Calculated properties

Within r2SCAN+rVV10 with HSE06 band edges, the hexagonal GaN(0001)A/hexagonal BN(0001) heterojunction is found to have a VBO (GaN − BN) of -1.23 eV and a CBO (GaN − BN) of -3.55 eV.
Within r2SCAN+rVV10, tetragonal NiF₂(101) with a tetragonal La₂Pd₂O₅(110) overlayer is found to have a work of separation (WoS) of 1.43 J/m2, a closest atomic contact across the interface of 1.96 Å and an interfacial dipole shift of -1.46 eV.
Within r2SCAN+rVV10, tetragonal BaSrTi₂O₆(110) [perovskite (100)] with a cubic CaS(100) overlayer is found to have a work of separation (WoS) of 1.77 J/m2, a closest atomic contact across the interface of 2.44 Å and an interfacial dipole shift of -0.0472 eV.
cubic BaSnO₃(100) with a tetragonal CdSnAs₂(100) overlayer, coincidence cell 2 was studied in r2SCAN+rVV10, where its work of separation (WoS) equals 0.647 J/m2, its closest atomic contact across the interface equals 1.91 Å and its interfacial dipole shift equals 0.739 eV.
hexagonal CuAlO₂(112̄0) with a tetragonal TaO₂(100) overlayer was studied in r2SCAN+rVV10 (remark: this method failed a lab check: work of separation), where its work of separation (WoS) equals 1.58 J/m2.
CuAu-type NbIr(101) deposited on B1 MgO(100) was studied in r2SCAN+rVV10 with HSE06 band edges (remark: this method failed a lab check: a barrier's change between two metals on one substrate), where its φBn equals 2.66 eV and its φBp equals 4.03 eV.
Fd-3m TiW(110) [bcc (110)] on Fm-3m Cu(111), fit 3 was studied in r2SCAN+rVV10, where its work of separation (WoS) equals 4.07 J/m2, its closest atomic contact across the interface equals 2.59 Å and its ΔΦ (TiW relative to Cu) equals -0.268 eV.
TiO₂(110) (P4₂/mnm) with a body-centered cubic K(110) overlayer was studied in r2SCAN+rVV10 (remark: this method failed a lab check: work of separation), where its work of separation (WoS) equals 1.10 J/m2.